Calculated properties

Crystal & Space group & Case & Theory & Result \\
\hline
hexagonal Nb₂CP & P6₃/mmc, No. 194 & - & DFT (r2SCAN) & density of states N(E) averaged over approximately E_F ± 0.4 eV 0.332 states/eV per atom \\
trigonal NbW₃S₂Se₆ & P3m1, No. 156 & Te atom occupying a Se lattice site (site 1 of 6), substitution level 1/18 & r2SCAN+D3(BJ) & density of states N(E) averaged over approximately E_F ± 0.4 eV 0.232 states/eV per atom \\
trigonal VSi₃C₄ & P3m1, No. 156 & N atom occupying a C lattice site (site 4 of 4), substitution level 1/16 & DFT (r2SCAN) & density of states N(E) averaged over approximately E_F ± 0.4 eV 0.225 states/eV per atom; spin polarization ratio near the Fermi energy 33.40 %; net μ_spin per cell 3.908 μB; maximum spin magnetic moment on a single atom 0.717 μB \\
trigonal ZrNbMo₂S₈ & P3m1, No. 156 & Sb atom occupying a Mo lattice site (site 2 of 2), substitution level 1/6 & vdW-DF-C09 & density of states N(E) averaged over approximately E_F ± 0.4 eV 0.365 states/eV per atom \\
C40 niobium disilicide & P6₂22, No. 180 & - & r2SCAN+rVV10 & density of states N(E) averaged over approximately E_F ± 0.4 eV 0.311 states/eV per atom \\
monoclinic Ag₅CuSn₂ & Pm, No. 6 & - & DFT-PBEsol & density of states N(E) averaged over approximately E_F ± 0.4 eV 0.267 states/eV per atom \\
CoPtNi2Si4 & Pm & Ga substituting for Si (site 2 of 4), 6.25% Ga & DFT-PBEsol & density of states N(E) averaged over approximately E_F ± 0.4 eV 0.298 states/eV per atom \\
monoclinic PbGeSi₄C₄Sn₂ & Cm, No. 8 & - & MS2 & density of states N(E) averaged over approximately E_F ± 0.4 eV 0.171 states/eV per atom \\